amorphous SiO2 surface with an OH density of 4.1 nm⁻², reaction O-H* + HfCp(OMe)3 → O-Hf(C5H5)(OMe)2* + MeOH (HfCp(OMe)3 = (cyclopentadienyl)trimethoxohafnium) at a full inhibitor layer of acetic acid (bound by AcOH + OH* → C2H3O2* + H2O; 3.4 per nm²), less one molecule per cell,, 1.45 nm² periodic slab, gas held at 10 Pa
functional: transition-state theory on rev-vdW-DF2//r2SCAN+rVV10
remark: not checked against measurements; one patch of a glass that a learned potential made; the slab has a lower form; with estimated vibrations
log10 of the net rate per site in s⁻¹, ignoring competing reactions (150 °C): 0.6
log10 of the net rate per site in s⁻¹, ignoring competing reactions (250 °C): -0.5
log10 of the net rate per site in s⁻¹, ignoring competing reactions (350 °C): -1.2

bare (110) face of molybdenum, reaction HfCl4 → HfCl3* + Cl* at a full inhibitor layer of pyridine (bound by pyridine → C5H4N* + ½ H2; 4.6 per nm²), 1.54 nm² periodic slab, gas held at 10 Pa
functional: transition-state theory on r2SCAN+rVV10
remark: not checked against measurements; other bonds change too; the product can fall back, so it assumes a further step that takes 1 s; with estimated vibrations
log10 of the net rate per site in s⁻¹, ignoring competing reactions (150 °C): -9.4
log10 of the net rate per site in s⁻¹, ignoring competing reactions (250 °C): -7.7
log10 of the net rate per site in s⁻¹, ignoring competing reactions (350 °C): -7.9